DFT results

| formula | space group | theory | energy separation ΔE to the next valence band [eV] |
|---|---|---|---|
| Na2ZrBr6 | R-3 | r²SCAN+rVV10 | 0.15 |